{"formula": "Mn5Si3-type Zr₅Si₃", "sg": "P6₃/mcm, no. 193", "case": "point defect Pb_Si, with 16.7% lead", "xc": "DFT-LDA", "D(E) averaged from about 0.4 eV below to about 0.4 eV above EF [states/eV per atom]": 0.583}
{"formula": "Pt₂Zn₄AlSi", "case": "thin (11-20)-oriented layer, approximately 10 Å thick, indexed in the ordered unit cell, with Rh on the outermost Pt sites", "xc": "DFT (PBEsol)", "average distance from each atom to its closest neighbor [angstrom]": 2.470, "height difference Δz between the highest and lowest atoms [angstrom]": 8.521, "nearest-neighbor distance between a substituted site and the rest of the film [angstrom]": 2.248}
{"formula": "RaSrHfSnO₆", "sg": "F-43m, no. 216", "case": "point defect Nb_Hf, 1-in-4 replacement", "xc": "HLE16", "cell spin magnetic moment [Bohr magnetons]": 1.001, "maximum spin magnetic moment on a single atom [Bohr magnetons]": 0.881}
{"formula": "Zr₂FeIn", "sg": "P4/mmm, no. 123", "xc": "rMS-RPBEl", "remark": "doubtful", "Fermi-surface average of vF [10⁵ m/s]": 3.534}
{"formula": "Y₂CuAl₃", "sg": "P3m1, no. 156", "case": "point defect Ni_Cu, 1-in-4 replacement", "xc": "r2SCAN+rVV10", "energy of substitution [eV]": 0.02}
{"formula": "zirconium tungstate", "sg": "P-3m1, no. 164", "xc": "r2SCAN+D3(BJ)", "remark": "doubtful", "hole conductivity effective mass (directional harmonic mean) [m_e]": 3.393}
{"formula": "Ta₅Mo", "sg": "C2/m, no. 12", "case": "(100) surface, 19.6-Å-thick slab", "xc": "PET-OMat-S (machine-learned potential)", "surface energy γ [J m⁻²]": 2.57}
{"formula": "Hf4In2BN", "sg": "P-3m1", "case": "Se substituting for B, 1 in 4", "xc": "rev-vdW-DF2", "D(E) averaged from about 0.4 eV below to about 0.4 eV above EF [states/eV per atom]": 0.372}
{"formula": "CoCu₈", "sg": "I4/mmm, no. 139", "case": "(001) surface, 5.3-Å-thick slab", "xc": "r2SCAN+rVV10", "calculated energy gap [eV]": 0.00}
{"formula": "Sr₆Te₄SSe", "sg": "C2/m, no. 12", "xc": "MACE-MPA-0 (machine-learned potential)", "formation energy [eV atom⁻¹]": -1.86}
{"formula": "CrRu₅Al₄", "sg": "P4/mmm, no. 123", "case": "(101) surface, 11.6-Å-thick slab", "xc": "r2SCAN meta-GGA", "remark": "doubtful", "net spin moment [μ_B/atom]": 0.22}
{"formula": "Co₂PdNi₂", "sg": "R-3m, no. 166", "case": "(10-11) surface, 8.8-Å-thick slab", "xc": "r2SCAN meta-GGA", "net spin moment [μ_B/atom]": 1.14}